Computed values

DFT-PBEsol gives orthorhombic Cu2ZnSnS2Se2 (Fmm2) a ΔHf of -0.4 eV per atom.